Computed values

Q: What does PBE+D3(BJ) give for trigonal Te in P3121 (at 4 GPa)?
A: The change in volume is -8.420 %.

Q: What does PET-OMat-S (machine-learned potential) give for rhombohedral TiCo in R-3m, #166?
A: The volume is 14 Å³ per atom.

Task: estimate the HSE result for monoclinic Ga6PAs2Sb3 in Pm, #6 (remark: doubtful: the step to a band edge, which was taken from another method's bands, may not hold here).
Answer: calculated band gap 0.2 eV

Task: estimate the GGA-PBEsol result for orthorhombic SrMgHfTiO6 in Pmmm, #47.
Answer: electron effective mass 0.42 electron masses

Q: What does PET-OMAD-S (machine-learned potential) give for Ge3C in P-4m2?
A: The formation energy is 0.5 eV per atom.

Task: estimate the PBE+U result for monoclinic Sr2CoSbO6 in C2/m, #12.
Answer: calculated gap between filled and empty bands at the mesh's k-points, which can be wider than the band gap (0 if under 0.1 eV) 1.19 eV

Task: estimate the r²SCAN result for Sc2InGaO6 in R3 (-1.5% uniaxial strain along [1-100]).
Answer: electron effective mass 0.44 electron masses

Task: estimate the rev-vdW-DF2 result for orthorhombic RuCoPtNi in Pmmm, #47.
Answer: density of states within about 0.2 eV of the Fermi level 1.680 states/eV per atom, spin polarisation near the Fermi level -11.85 % and largest spin moment on one atom 1.246 μB